According to vdW-DF3-opt2, Ir2La4I3 (R-3m) has a density of 7.49 g/cm³, an energy above competing phases of 196 meV/atom and a states at Fermi level of 0.88 per eV per atom.
According to Boltzmann equation in the hybrid HSE06, ZnYPO (R-3m) (temperature: 300) has a mean lattice thermal conductivity at 300 K by the Boltzmann equation in HSE06 of 7.79 W/(m K), a lattice thermal conductivity in its worst direction at 300 K by the Boltzmann equation in HSE06 of 6.00 W/(m K), a ratio of the best direction's lattice thermal conductivity to the worst's at 300 K by the Boltzmann equation in HSE06 of 1.45, a mean width of the phonons, as a share of their frequency, at 300 K by the Boltzmann equation in HSE06 of 2.26 % and a share of the lattice thermal conductivity that is tunnelling between modes at 300 K by the Boltzmann equation in HSE06 of 2.73 %.
According to DFT-r2SCAN, CoFeB2 (P21/m) has a bulk modulus of 271 GPa.
According to Boltzmann equation in the hybrid HSE06, with Mg's mass set to 112.4, MnMgTe2 (P-4m2) (temperature: 300, mass of: Mg, mass: 112.4) (remark: without scattering by spins) has a lattice thermal conductivity along b at 300 K by the Boltzmann equation in HSE06, with one element's mass changed of 7.65 W/(m K) and a lattice thermal conductivity along c at 300 K by the Boltzmann equation in HSE06, with one element's mass changed of 8.12 W/(m K).
At the DFT-HSE06 level, Mg2SiO4 (Fd-3m) shows a theoretical least direct gap of 7.00 eV, a density of 3.57 g/cm³ and an energy above competing phases of 67 meV/atom. Measurements on Mg2SiO4 (Fd-3m) find a density of 3.55 g/cm³ (ringwoodite (γ, spinel)). Measurements on Mg2SiO4 (forsterite, olivine, Pnma) find a band gap of 8.8 eV (approximate).
At the strained cells' levels (r2SCAN, without spin-orbit coupling) level, ZnGeAsP (Cc) (temperature: 600, bands: hse06, carriers: electrons, doping: 19) shows an electrons' deformation potential of 5.5 eV.
At the Meep, on PBEsol level, Sn4RuMg (I4/mcm) (gap: HSE06) shows a mask's difference in best focus between two pitches of 16.0 nm and a contrast of the mask's dense lines of 91.8 %.
According to r2SCAN+rVV10, ordered Mg0.2Zn0.8Se (P3m1) has a theoretical least direct gap of 2.00 eV.
According to DFT-r2SCAN, epsilon-FeSi (P213) (temperature: 300) has a lattice thermal conductivity in its best direction at 300 K by the Boltzmann equation in r2SCAN of 28.43 W/(m K), a mean lattice thermal conductivity with one isotope of each element at 300 K by the Boltzmann equation in r2SCAN of 29.28 W/(m K), a share of the heat-carrying phonons' scattering that is by four-phonon collisions at 300 K by the Boltzmann equation in r2SCAN of 3.2 %, a free path beyond which half of the heat is carried at 300 K by the Boltzmann equation in r2SCAN of 43.1 nm, a lattice thermal conductivity along a at 300 K by the Boltzmann equation in r2SCAN of 28.43 W/(m K) and a lattice thermal conductivity along b at 300 K by the Boltzmann equation in r2SCAN of 28.43 W/(m K). In the lab, FeSi (P213) shows a thermal conductivity of 10.1 W/(m K) (293 K).
At the DFT-r2SCAN level, a (2-10)-oriented surface of Hf3Sc4O12 (P-1) shows a surface energy of 1.2 J/m2.
According to r2SCAN+rVV10, AgAsS (Pnma) has a magnetic moment of 0.0 μB/atom.
At the DFT-r2SCAN level, Ag4TeO5 (C2/c) shows an electronic permittivity by r2SCAN of 6.94.
At the r2SCAN+rVV10 level, P2Se3 (P21/c) shows a volume of 25 Å³/atom.
According to DFT-r2SCAN, Ga2K2Sb2O7 (P-3m1) has a density of 4.04 g/cm³, an energy above competing phases of -29 meV/atom and a cohesive energy of 4.34 eV/atom.
According to DFT-r2SCAN, Al3PdNb2 (P63/mmc) has a theoretical band gap of 0.0 eV.
According to Boltzmann equation in r2SCAN, Ba2ZnTeO6 (C2/m) (temperature: 300) has a mean lattice thermal conductivity in r2SCAN at 300 K of 1.3 W/(m K), a lattice thermal conductivity in its worst direction at 300 K by the Boltzmann equation in r2SCAN of 1.16 W/(m K), a ratio of the best direction's lattice thermal conductivity to the worst's at 300 K by the Boltzmann equation in r2SCAN of 1.23, a mean width of the phonons, as a share of their frequency, at 300 K by the Boltzmann equation in r2SCAN of 5.28 % and a share of the lattice thermal conductivity that is tunnelling between modes at 300 K by the Boltzmann equation in r2SCAN of 32.51 %.